DFT results

formula, system, method, remark, result
bare β-Si3N4(0001), "C atom (bonded to 3 H and N; one of 6 alike) of intact adsorbed SiH(NMe2)3, coverage 0.67 per nm²", r2SCAN ΔSCF on r2SCAN+rVV10 geometries, "not checked against measurements; the surface is metastable, as it has a lower form; at best metastable, as a reacted form is lower", "C 1s XPS chemical shift vs. gas-phase SiH[N(CH3)2]3 (C bonded to 3 H and N) 0.48 eV; C 1s core-electron binding-energy shift excluding final-state relaxation, relative to C coordinated by 3 H and N in gas-phase SiH(NMe₂)₃ 1.74 eV; final-state component of the C 1s XPS shift relative to C with 3 H and N neighbors in gaseous tris(dimethylamino)silane -1.26 eV"
Ir(111) with one fcc-bound O atom per four top-layer Ir atoms (2×2 periodicity), "C atom (in C4CrO4; bonded to O and Cr; one of 3 alike) of reacted Cr(CO)6 (split into C4CrO4 (on Ir), CO2 (with O from the slab, with no bond to the surface) and CO (on Ir)), at a coverage of 0.98/nm²", r2SCAN ΔSCF on r2SCAN+rVV10 geometries, not checked against measurements; other products may be lower, "C 1s BE shift (adsorbate-free surface WF added, ref. C bound to O and Cr in Cr(CO)6 gas) -2.18 eV; initial-state part of the C 1s shift (relative to C bonded to O and Cr in gaseous Cr(CO)6, after adding the adsorbate-free surface's work function) 0.20 eV; final-state (screening) part of the C 1s shift (relative to C bonded to O and Cr in gaseous Cr(CO)6, after adding the adsorbate-free surface's work function) -2.38 eV"
hydroxylated m-ZrO2(-111) slab with 4.5 bridge-bonded OH per nm² of surface, "C atom (in C5H9O2; bonded to 3 H and C; one of 3 alike) of reacted tBuCOOH (split into C5H9O2 (on Zr) and H (on O)), at a coverage of 0.75/nm²", r2SCAN ΔSCF on r2SCAN+rVV10 geometries, not checked against measurements; other products may be lower, "core-level C 1s binding-energy shift (relative to C bonded to 3 H and C in gaseous tBuCOOH, a mean over 3 such atoms) -0.83 eV; initial-state part of the C 1s shift (relative to C bonded to 3 H and C in gaseous tBuCOOH, a mean over 3 such atoms) 0.03 eV; final-state (screening) part of the C 1s shift (relative to C bonded to 3 H and C in gaseous tBuCOOH, a mean over 3 such atoms) -0.86 eV"
amorphous Al2O3 with 7.2 OH per nm², "C atom (bonded to 2 C and Si) of intact adsorbed SiPh(OMe)3, coverage 0.45 per nm²", r2SCAN ΔSCF on r2SCAN+rVV10 geometries, "not checked against measurements; one small patch, and a learned potential made the glass; the surface is metastable, as it has a lower form", core-level C 1s binding-energy shift (relative to C bonded to 2 C and Si in gaseous SiPh(OMe)3) 0.18 eV; initial-state part of the C 1s shift (relative to C bonded to 2 C and Si in gaseous SiPh(OMe)3) 0.88 eV; final-state (screening) part of the C 1s shift (relative to C bonded to 2 C and Si in gaseous SiPh(OMe)3) -0.70 eV
"aminated monoclinic HfO2(001) (bridging NH2: 3.8 nm⁻², bridging OH: 3.8 nm⁻²)", "C atom (bonded to 3 H and C; one of 2 alike) of intact adsorbed iPrOH, at a coverage of 0.95/nm²", r2SCAN ΔSCF on r2SCAN+rVV10 geometries, "not checked against measurements; the surface is metastable, as it has a lower form", "C 1s CLS referenced to C bonded to 3 H and C in the free iPrOH molecule, mean of 2 such atoms -0.42 eV; initial-state part of the C 1s shift (relative to C bonded to 3 H and C in gaseous iPrOH, a mean over 2 such atoms) 0.64 eV; final-state (screening) part of the C 1s shift (relative to C bonded to 3 H and C in gaseous iPrOH, a mean over 2 such atoms) -1.06 eV"
clean W(110), "C atom (bonded to 3 H and S) of intact adsorbed MeSO3H, at a coverage of 0.88/nm²", PBEsol ΔSCF on r2SCAN+rVV10 geometries, "not checked against measurements; at best metastable, as a reacted form is lower", "core-level C 1s binding-energy shift (relative to C bonded to 3 H and S in gaseous MeSO3H, after adding the adsorbate-free surface's work function) -1.42 eV"
clean Cu(111), "C atom (in C11H10Co2O5; bonded to O and Co) of the adsorbed product of the step CCTBA → CO* + C11H10Co2O5* (CCTBA dissociates at its Co-C bond), at a coverage of 1.14/nm²", r2SCAN ΔSCF on r2SCAN+rVV10 geometries, not checked against measurements; the product may have lower forms, "core-level C 1s binding-energy shift (relative to C bonded to O and Co in gaseous CCTBA, a mean over 6 such atoms, after adding the adsorbate-free surface's work function) -1.83 eV; initial-state part of the C 1s shift (relative to C bonded to O and Co in gaseous CCTBA, a mean over 6 such atoms, after adding the adsorbate-free surface's work function) 0.42 eV; final-state (screening) part of the C 1s shift (relative to C bonded to O and Co in gaseous CCTBA, a mean over 6 such atoms, after adding the adsorbate-free surface's work function) -2.25 eV"
(101)-oriented α-cristobalite SiO2 with a single-silanol surface concentration of 4.9 × 10¹⁴ cm⁻², "C atom (in a molecule with no bond to the surface; bonded to 3 H and C; C-C 1.52 Å) of intact adsorbed Zr(NEtMe)4, at a coverage of 0.61/nm²", HSE06 ΔSCF on r2SCAN+rVV10 geometries, "not checked against measurements; at best metastable, as a reacted form is lower", core-level C 1s binding-energy shift relative to C bonded to 3 H and C in gaseous Zr(NEtMe)4 0.39 eV
clean (100) surface of silicon with p(2×2) ordering of buckled dimers, "C atom (bonded to H and 2 C, and to Si of the surface; one of 2 alike) of intact adsorbed benzotriazole, at a coverage of 0.85/nm²", HSE06 ΔSCF on r2SCAN+rVV10 geometries, not checked against measurements, "core-level C 1s binding-energy shift (relative to C bonded to H and 2 C in gaseous benzotriazole, a mean over 2 such atoms) -0.63 eV"
pristine Cu2O (111) facet, "C atom (in C2H5; bonded to 3 H and C) of reacted GaEt3 (split into C4H10Ga (on O) and C2H5CuO (with CuO from the slab, with no bond to the surface)), at a coverage of 0.81/nm²", r2SCAN ΔSCF on r2SCAN+rVV10 geometries, "not checked against measurements; another termination may be more stable; the surface is metastable, as it has a lower form; includes a rearrangement of the slab; other products may be lower", C 1s core-level shift with respect to C bound to 3 H and one C in gas-phase triethylgallium -0.72 eV; initial-state part of the C 1s shift (relative to C bonded to 3 H and C in gaseous GaEt3) 0.81 eV; final-state contribution to the C 1s core-level binding-energy shift relative to C bonded to 3 H and C in gas-phase GaEt3 -1.53 eV
"hydroxylated anatase TiO2(001), with 4.7 terminal OH per nm²", "C atom (in C8H25HfN4; bonded to 3 H and N; one of 8 alike) of reacted Hf(NMe2)4 (turned into C8H25HfN4 (with H from the slab, on O and Ti)), coverage 0.78 per nm²", r2SCAN ΔSCF on r2SCAN+rVV10 geometries, not checked against measurements; the real surface's full reconstruction is left out; other products may be lower, "C 1s binding-energy shift relative to gas-phase Hf(NMe2)4 (C bonded to 3 H and N), averaged over 8 atoms of this kind -0.26 eV; ΔE_IS(C 1s) relative to C bonded to 3 H and N in gaseous Hf(NMe2)4, averaged over 8 such atoms 0.99 eV; final-state part of the C 1s binding-energy shift vs. the mean of 8 C atoms bonded to 3 H and N in gas-phase Hf(NMe2)4 -1.25 eV"
SiO2/4H-SiC(11-20) interface, C atom (bonded to 1 C at 1.56 Å and 3 Si at 1.92 to 1.95 Å; 1.7 Å from the defect's centre; 2.4 Å into the 4H-SiC from the interface) at a Si vacancy (charge +1; spin moment 1 μB; 3.8 Å into the 4H-SiC from the interface) in a stack, r2SCAN ΔSCF on HSE06 geometries, atoms' shifts narrowly missed their lab check; one small model of the interface; the mean of any spin-split line; atoms move off their sites, ΔBE(C 1s) vs. the interior average of defect-free 4H-SiC 1.18 eV
Mo(110)-(2×1) with 0.5 ML of O in threefold hollow sites, "C atom (in C2H6N; bonded to 3 H and N; one of 2 alike) of the adsorbed product of the step Ti(NMe2)4 → Ti(NMe2)3* + NMe2*, at a coverage of 0.89/nm²", PBEsol ΔSCF on r2SCAN+rVV10 geometries, not checked against measurements; the product may have lower forms, "core-level C 1s binding-energy shift (relative to C bonded to 3 H and N in gaseous Ti(NMe2)4, a mean over 8 such atoms, after adding the adsorbate-free surface's work function) -0.46 eV"
"Ru(0001), with a quarter layer of O in hcp hollows (2×2)", "C atom (in a molecule with no bond to the surface; bonded to 3 H and C) of intact adsorbed SiMe3(OEt), coverage 0.99 per nm²", RPBE ΔSCF on r2SCAN+rVV10 geometries, not checked against measurements, "core-level C 1s binding-energy shift (relative to C bonded to 3 H and C in gaseous SiMe3(OEt), after adding the adsorbate-free surface's work function) -1.07 eV"
uncovered (111) face of In2O3 in its bixbyite form, "C atom (bonded to O and 2 C, and to O of the surface) of intact adsorbed acetylacetone (enol), at a coverage of 0.56/nm²", PBEsol ΔSCF on r2SCAN+rVV10 geometries, "not checked against measurements; at best metastable, as a reacted form is lower", "ΔBE(C 1s) vs. C bound to O and 2 C in Hacac(g), with bonds of 1.31, 1.38 and 1.49 Å to heavy atoms -0.02 eV"
"bare, unpassivated NiSi(010) (space group No. 62, Pnma setting, b shortest)", "C atom (bonded to N and 3 C; C-N 1.49 Å, C-C 1.53 Å) of intact adsorbed SiH2(NHtBu)2, at a coverage of 0.44/nm²", RPBE ΔSCF on r2SCAN+rVV10 geometries, "not checked against measurements; the thin slab distorts; the surface is metastable, as it has a lower form", "core-level C 1s binding-energy shift (relative to C bonded to N and 3 C in gaseous SiH2(NHtBu)2, after adding the adsorbate-free surface's work function) -0.26 eV"